Within transition-state theory on HSE06-D3(BJ)//r2SCAN+rVV10, the reaction Ru(tmm)(CO)3 → Ru(tmm)(CO)2* + CO (Ru(tmm)(CO)3 = tricarbonyl(trimethylenemethane)ruthenium) at a full inhibitor layer of aniline (bound by aniline → aniline*; 3.3 per nm²) on amorphous HfO2 surface with 6.7 F atoms per nm² (1.19 nm² supercell, gas pressure 10 Pa) (remark: not checked against measurements; from a constrained structure, not a true saddle; one patch of a glass that a learned potential made; the slab has a lower form; with estimated vibrations) is found to have a log10(net TOF / s⁻¹) at 150 °C, without competing reactions of -25.3, a log10(net TOF / s⁻¹) at 250 °C, without competing reactions of -20.7 and a log10(net TOF / s⁻¹) at 350 °C, without competing reactions of -17.5.
Bis(1-dimethylamino-2-propoxo)copper adsorbed on a full inhibitor layer of (dimethylamino)trimethylsilane (bound by SiMe3(NMe2) + H* → SiC3H9* + C2H7N; 2.8 per nm²) on amorphous SiO2 with 4.1 OH per nm² (1.45 nm² cell, gas at 10 Pa) was studied in transition-state theory on r2SCAN+rVV10 (remark: not checked against measurements; crowded by its periodic images; one patch of a glass that a learned potential made; the slab has a lower form; with estimated vibrations), where its log10 of the equilibrium site occupancy (fraction of sites) by the intact molecule at 250 °C, neglecting reactions equals -9.2.
Within optB88-vdW//r2SCAN+rVV10, tricarbonyl(trimethylenemethane)ruthenium adsorbed on a full inhibitor layer of diethyl disulfide (bound by Et2S2 → 2 C2H5S*; 2.8 per nm²), less one molecule per cell, on pristine TiN(100) (A = 1.78 nm² per cell) (remark: not checked against measurements) is found to have a non-dissociative adsorption energy (negative if bound) of -0.90 eV.
Within rev-vdW-DF2//r2SCAN+rVV10, bis(acetylacetonato)dicarbonylruthenium adsorbed on Si(100)-(2×1) with two H per dimer, one on each dimer atom (A = 2.36 nm² per cell) (remark: not checked against measurements) is found to have a non-dissociative adsorption energy (negative if bound) of -0.54 eV.
Within rev-vdW-DF2//r2SCAN+rVV10, the reaction [C6H5S]* + Hf(NMe2)4 → NMe2* + [C6H5S]Hf(NMe2)3* (Hf(NMe2)4 = tetrakis(dimethylamido)hafnium) at a full inhibitor layer of benzenethiol (bound by PhSH → C6H5S* + ½ H2; 1.9 per nm²) on pristine Ru(0001) (A = 1.57 nm² per cell) (remark: not checked against measurements; from a constrained structure, not a true saddle) is found to have an E_TS relative to the separated reactants of 0.83 eV and an activation barrier relative to the adsorbed state of 1.56 eV.
MoCl5 adsorbed on a full inhibitor layer of benzenethiol (bound by PhSH → C6H5S* + ½ H2; 2.0 per nm²) on pristine W(110) (A = 1.48 nm² per cell) was studied in rev-vdW-DF2//r2SCAN+rVV10 (remark: not checked against measurements; the inhibitors move aside, over an unknown barrier), where its non-dissociative adsorption energy (negative if bound) equals -3.79 eV.
A full inhibitor layer of benzenethiol (bound by PhSH → C6H5S* + ½ H2) on bare Mo(110) (1.54 nm² cell, 2.0 molecules per nm²) was studied in optB88-vdW//r2SCAN+rVV10 (remark: r2SCAN+rVV10 missed its lab check on layers' densities and losses), where its mean ΔE_r per molecule equals -4.24 eV.
The reaction [C2H3O2]* + Ta(NMe2)5 → NMe2* + [C2H3O2]Ta(NMe2)4* (Ta(NMe2)5 = pentakis(dimethylamido)tantalum) at a full inhibitor layer of acetic acid (bound by AcOH → C2H3O2* + ½ H2; 5.2 per nm²) on bare cubic TaN(100), distorted (A = 1.54 nm² per cell) was studied in optB88-vdW//r2SCAN+rVV10 (remark: not checked against measurements; a structure isn't fully relaxed; from a constrained structure, not a true saddle; the ideal slab's distortion is peculiar to this cell), where its E_TS relative to the separated reactants equals 3.21 eV.
Within rev-vdW-DF2//r2SCAN+rVV10, the reaction [C7H5O2]* + HfCl4 → Cl* + [C7H5O2]HfCl3* at a full inhibitor layer of benzoic acid (bound by PhCOOH → C7H5O2* + ½ H2; 5.4 per nm²), less one molecule per cell, on pristine Cu(111) (A = 1.48 nm² per cell) (remark: not checked against measurements; the top may be a constrained point on the way into the layer) is found to have an E_TS relative to the separated reactants of 0.93 eV.
Within HSE06-D3(BJ)//r2SCAN+rVV10, the reaction Ru(acac)(CO)2* + H2 → RuH(CO)2* + Hacac on amorphous Ta2O5 with 4.7 OH per nm², carrying the product of O-H* + Ru(acac)2(CO)2 → O-Ru(acac)(CO)2* + Hacac (1.27 nm² cell) (remark: not checked against measurements; one patch of a glass that a learned potential made; the precursor's own reaction is doubtful; the reference surface relaxed to a lower form; the slab has a lower form) is found to have a ΔE, separated reactants → adsorbed products of 0.08 eV, an overall reaction energy, separated reactants to separated products of 0.83 eV and a desorption energy of the gaseous by-product of 0.75 eV.
Within transition-state theory on HSE06-D3(BJ)//r2SCAN+rVV10, tetrakis(dimethylamido)hafnium adsorbed on a full inhibitor layer of pinacolborane (bound by HBpin + H* → BC6H12O2* + H2; 1.7 per nm²) on amorphous Si3N4 with 4.3 NH2 and 4.3 NH per nm² (1.16 nm² cell) (remark: not checked against measurements; one patch of a glass that a learned potential made; the slab has a lower form; with estimated vibrations) is found to have an Arrhenius desorption activation energy of the intact molecule at 250 °C of 0.78 eV, a log10[k_des,mol (s⁻¹)] at 150 °C of 9.8, a log10[k_des,mol (s⁻¹)] at 250 °C of 11.6 and a log10[k_des,mol (s⁻¹)] at 350 °C of 12.8.
The reaction Ge-H* + MoO2Cl2 → Ge-(MoO2Cl2·H)* on Si0.5Ge0.5(100), with OH on each dimer's Si and H on its Ge, on alternate sides of the row (1.22 nm² cell, gas at 10 Pa) was studied in transition-state theory on HSE06-D3(BJ)//r2SCAN+rVV10 (remark: r2SCAN+rVV10 missed its lab check on sticking probabilities; a lower, reacted state exists; one random arrangement of the alloy; with estimated vibrations), where its log10(k/s⁻¹) from the adsorbed state at 250 °C equals 6.7.
Within r2SCAN+rVV10, H2 adsorbed on wurtzite CoO(0001) with 5.7 bridging OH per nm² (a model of cobalt's native oxide), carrying the product of O-H* + RuCpEt(CO)2 → O-RuEt(CO)2* + CpH (A = 1.40 nm² per cell) is found to have a change in surface dipole moment per simulation cell upon adsorption (positive when its positive end faces outward) of 0.01 e Å, a zero-point vibrational energy correction to E_ads of 0.06 eV and a harmonic adsorption entropy at 250 °C and 1 bar of -79 J/(mol K).